Calculated properties

Within DD-PBE0 on HSE06 geometries, Li substituting for Zn complexed with N substituting for O in ZnO (spin-1/2 defect with charge -1 in a roughly C_3v configuration) is found to have a N↑ − N↓ summed over all Li atoms of 0.04 electrons, a N↑ − N↓ summed over all N atoms of 0.84 electrons, a N↑ − N↓ summed over all O atoms of 0.08 electrons and a N↑ − N↓ summed over all Zn atoms of 0.04 electrons. Within PBEsol on HSE06 geometries, Li substituting for Mg in MgO (defect charge 0, spin state S = 1/2, local symmetry close to C_4v) (remark: HSE06, which gave the structure, may spread the hole too far) is found to have a N↑ − N↓ summed over all Li atoms of 0.00 electrons, a N↑ − N↓ summed over all Mg atoms of -0.02 electrons and a N↑ − N↓ summed over all O atoms of 1.02 electrons. Mg substituting for Si complexed with a Li interstitial in alpha-quartz SiO2 (space group P3221, No. 154) (q = 0, S = 1/2, approximately C1 symmetry) was studied in DD-PBE0 on HSE06 geometries, where its N↑ − N↓ summed over all Li atoms equals 0.00 electrons, its N↑ − N↓ summed over all Mg atoms equals 0.00 electrons, its N↑ − N↓ summed over all O atoms equals 1.01 electrons and its N↑ − N↓ summed over all Si atoms equals -0.01 electrons.